Simulation summary

orthorhombic GeSi$_{2}$O$_{6}$ (space group C222), +2% biaxial strain in the (100) plane by DFT (LDA) => mean electron mass 0.64 electron masses
HfSnS$_{2}$Se$_{2}$, 2D sheet, on the lattice of TiSnS2Se2 by DFT-PBE => density of states within about 0.2 eV of the Fermi level 0.177 states/eV per atom
rhombohedral Ta$_{5}$NbN$_{6}$ (space group R3), at 9 GPa by DFT-PBE => volume 12.7 Å³ per atom
hexagonal Cs$_{2}$S (caesium sulfide) (space group P6$_{3}$/mmc) by DFT-PBE => energy of formation -0.93 eV per atom [experiment: Cs2S (Pnma): formation enthalpy -360 kJ/mol (298 K)]
Sb2Ge3O9, sheet, +1.5% uniaxial strain in its plane, at right angles to a shortest lattice vector by DFT (LDA) => ionization potential 6.64 eV
ScIn2GaO6 (space group R3) by DFT (LDA) (remark: doubtful) => hole mass (harmonic mean over directions) 1.978 m_e
nordenskiöldine (CaB$_{2}$SnO$_{6}$), at 12 GPa by HSE06@PBE => calculated band gap 6.48 eV
orthorhombic TaNbN$_{2}$ (space group Imm2), +3% uniaxial strain along [001], other dimensions held by MACE-MPA-0 (machine-learned potential) => energy relative to the unstrained cell 19.43 meV/atom, uniaxial stress, positive in tension 18.45 GPa
monoclinic Na$_{2}$TaNbP$_{4}$ (space group C2/m) by PET-OMat-S (machine-learned potential) => shear modulus (Hill average) 23.31 GPa, Young's modulus (Hill average) 61.55 GPa
orthorhombic AlB$_{5}$N$_{6}$ (space group Amm2), at 3 GPa by GFN1-xTB (tight binding) => volume 9.3 Å³ per atom
tetragonal HfZrO$_{4}$ (HZO) (space group P$\bar{4}$m2), +1.6% biaxial strain in the (001) plane by DFT (r2SCAN) => volume 11.4 Å³ per atom
hexagonal Mn$_{3}$Sn (space group P6$_{3}$/mmc), +0.8% biaxial strain in the (0001) plane by DFT-PBEsol => lattice constant a 5.408 Å, lattice constant c 4.230 Å, density 8.788 g/cm³, mean distance to the nearest neighbour 2.504 Å, shortest distance from Sn to its first shell of neighbours 2.709 Å, longest distance from Sn to its first shell of neighbours 2.723 Å